Calculated properties

crystal  space group  case  theory  remark  surface energy [J/m²]
AlCo$_2$Fe$_3$(110) slab  P4/mmm  t$_{film}$ = 7.9 Å  r2SCAN  doubtful: it includes the strain energy of another functional's geometry  2.17
rhombohedral NbLiO$_3$(11$\bar{2}$0) slab  R3c  t$_{film}$ = 5.1 Å  r²SCAN+rVV10  -  1.20
In$_3$K(110) slab  Fm$\bar{3}$m  t$_{film}$ = 10.7 Å  PBEsol  -  0.19
Co$_2$C(001) slab  Pnnm  t$_{film}$ = 7.1 Å  LDA  -  3.45